First-principles data

Calculations on a surface Ru atom (bonded to 9 Ru, and to C of the adsorbate; level with the adsorbate-free surface's top heavy atom; one of 3 alike) beside the adsorbed product of the step OMe* → O* + CH3* (earlier: OMe is adsorbed alone) on clean Ru(0001) surface (θ = 0.99 nm⁻²) with PBEsol ΔSCF on r2SCAN+rVV10 geometries (remark: the product may have lower forms) yield an E$_{B}$(Ru 3d5/2) (E$_{F}$ = 0, calibrated to one experimental line) of 279.83 eV and a Ru 3d5/2 core-level shift with respect to the substrate line of -0.16 eV.